DFT results

Calculations on GeSSe (P2₁/c, monoclinic) with HSE06+D3 yield a calculated energy gap of 3.16 eV.
With hybrid DFT (HSE06), we obtain for CaAgCu₂Ni₂ (Imm2, orthorhombic) a calculated energy gap of 0.00 eV.